Task: estimate the PBEsol result for TiSi3O8 (space group R-3m) (-1.5% isotropic strain within the (11-20) plane).
Answer: average volume per atom 18.5 Å^3/atom

Task: estimate the PBE result for ordered Si0.5Ge0.25Sn0.25 (space group P3m1) (external pressure of 1 GPa).
Answer: lowest zone-centre optic mode frequency (negative when imaginary) 54.95 cm-1

Q: What does PBEsol give for LiBi2NbO6 (space group Pm) (under biaxial strain of +3% in the (010) plane, other dimensions fixed)?
A: The ⟨dNN⟩ is 2.031 Å, the shortest center-to-vertex distance in the Li coordination polyhedron is 1.974 Å and the longest Li bond length in the first coordination shell is 2.176 Å.

Task: estimate the CHGNet 0.3.0 (machine-learned potential) result for TaNb5N6 (space group P-62m) (+1.6% biaxial strain in the (0001) plane).
Answer: strain energy per atom 2.498 meV/atom and average in-plane stress (tensile positive) 2.363 GPa

Task: estimate the vdW-DF-cx result for InCuO (space group P2/c) (remark: doubtful: it includes the strain energy of another functional's geometry).
Answer: E_f -0.46 eV/atom

Q: What does r2SCAN give for FeCoSn2 (space group P6/mmm)?
A: The density of states N(E) averaged over approximately EF ± 0.4 eV is 0.580 states/eV per atom, the spin polarisation near the Fermi level is -3.05 % and the highest spin moment of any atom is 2.394 Bohr magnetons.

Task: estimate the PBEsol result for HfTi2VO8 (space group P2) (+1.6% isotropic strain within the (010) plane).
Answer: longest Ti bond length in the first coordination shell 2.117 Å and strain along the (010) plane normal -1.603 %

Task: estimate the MACE-MPA-0 (machine-learned potential) result for BaTi3O6 (space group P4/mmm).
Answer: average volume per atom 12.3 Å^3/atom

Q: What does GFN1-xTB (tight binding) give for NiSi2 (space group Fm-3m) (external pressure of 4.5 GPa)?
A: The lowest zone-centre optic mode frequency (negative when imaginary) is 198.5 cm-1.

Task: estimate the PBEsol result for RbSbF6 (space group R-3).
Answer: static εr 6.1

Q: What does PBE give for LiScN2I2 (space group P2_1/c)?
A: The average volume per atom is 29.0 Å^3/atom.

Task: estimate the MACE-MPA-0 (machine-learned potential) result for Li2BiNbO6 (space group Amm2).
Answer: average volume per atom 15.5 Å^3/atom